Calculated properties

Calculations on the gas-phase F-loss channel [AlF₂Cl]⁺ → [AlFCl]⁺ + F with ωB97M-V//ωB97X-D3(BJ) (remark: not checked against measurements) yield a dissociation energy at 0 K of 2.54 eV. Calculations on an O atom (bonded to 1 In and 3 Zn; 2.80 Å from the defect) at interstitial H (charge +1; as a hydroxyl; nearest metals Zn at 2.3 Å, Zn at 2.3 Å, Zn at 2.5 Å, Zn at 2.5 Å and In at 2.6 Å) in a-In-Zn-O (cation ratio In:Zn = 1:3) with r²SCAN (remark: not checked against measurements; a learned potential made the glass; without the cell's charged background, about 0.2 eV higher per unit of positive charge; with the core hole its sign may differ) yield an initial-state oxygen 1s core-electron binding energy minus its mean value in the film without defects of 0.69 eV and an initial-state ΔBE(O 1s) vs. the same atom without the defect of 0.09 eV.